Calculated properties

revPBE+D3(BJ) gives ordered AlSe₀.₅S₀.₅ in P6̄m2 a reciprocal of the direction-averaged inverse hole effective mass of 0.472 m₀.

LDA predicts that Li₃Ag₃I₅Br in P3m1 has a reciprocal of the direction-averaged inverse hole effective mass of 0.677 m₀.

PBEsol predicts that Zr3SiO8 in P-43m (+2.4% uniaxial strain along [110]) (remark: doubtful) has a reciprocal of the direction-averaged inverse hole effective mass of 2.692 m₀.

r2SCAN+D3(BJ) predicts that MgGeAs2 in I-42d (on the lattice of MgSiAs2) has a reciprocal of the direction-averaged inverse hole effective mass of 0.214 m₀, a shear modulus (VRH average) of 27.68 GPa, a Young's modulus (Voigt–Reuss–Hill average) of 74.21 GPa, a C11 of 115.0 GPa and a C12 of 61.40 GPa.

rVV10 gives cubic potassium metatantalate (-4.5% axial strain in the [111] direction) (remark: doubtful) a reciprocal of the direction-averaged inverse hole effective mass of 1.513 m₀.

LDA gives ordered InSbS₁.₅Te₁.₅ in Cm (remark: doubtful) a reciprocal of the direction-averaged inverse hole effective mass of 0.447 m₀.

LDA gives B₂CS in R3m (P = 3 GPa) a reciprocal of the direction-averaged inverse hole effective mass of 0.389 m₀.

PBEsol gives HfSnGe₂O₈ in I4̄ (-0.8% axial strain in the [001] direction) (remark: doubtful) a reciprocal of the direction-averaged inverse hole effective mass of 4.591 m₀.

PBEsol gives ordered Hf₀.₂₅Zr₀.₂₅Ti₀.₅O₂ in Pmm2 a reciprocal of the direction-averaged inverse hole effective mass of 1.764 m₀.

TASK predicts that MgZn₂Se₃ in P3m1 has a reciprocal of the direction-averaged inverse hole effective mass of 0.431 m₀.

PBE predicts that Ge2C3 in R-3m (remark: doubtful: the gap is so narrow that the bands may be inverted) has a reciprocal of the direction-averaged inverse hole effective mass of 0.259 m₀.

PBEsol gives Sr₂ScTaO₆ in P4/mmm (strained +5.4% in shear between [110] and [001]) (remark: doubtful) a reciprocal of the direction-averaged inverse hole effective mass of 1.450 m₀.

PBE predicts that RbTlBi₂O₄ in C2 (+1% axial strain in the [100] direction) (remark: doubtful) has a reciprocal of the direction-averaged inverse hole effective mass of 1.932 m₀.

PBE+D3(BJ) predicts that BiSbSe₂I₂ in Pmn2₁ has a reciprocal of the direction-averaged inverse hole effective mass of 0.703 m₀.

PBE+U predicts that BaSnTi2O6 in Amm2 has a reciprocal of the direction-averaged inverse hole effective mass of 1.298 m₀.

PBE predicts that Ge5SiN8 in Pm (at 10 GPa) (remark: doubtful) has a reciprocal of the direction-averaged inverse hole effective mass of 6.413 m₀.